Simulation summary

- hydrogenated amorphous silicon carbonitride (SiCN:H) with 39% H (modelled as Si36N22C28H54), reaction Si-N + H2 → Si-H + H-N of one molecule with one Si-N bond, at one 1.77 Å bond picked as typical, with the attacked Si bonded to 1 N and 3 C, and the leaving N to 3 Si at angles of 113° and 119° to the bond: PBE0-D3(BJ) on r²SCAN+rVV10 geometries (remark: not checked against measurements; the glass is a bond-switching model) reactant complex energy with respect to the isolated molecule and the empty glass -0.12 eV